Simulation summary

Compound & Symmetry & System & Theory & Result \\
\hline
Ag15InSn7TcSe8S16 & P1 & - & r²SCANh & ΔHf -0.3 eV atom⁻¹ \\
Ti2ZrO6 & Cmc2_1, no. 36 & - & r²SCAN & cell volume per atom 12 Å³/atom \\
W3NiCs2O12 & R32, no. 155 & - & r²SCAN & net magnetization 0.0 Bohr magnetons per atom \\
Ti5CuAl3 & P63/mcm & (10-11) surface & r²SCAN & γ_surf 2.0 J/m² \\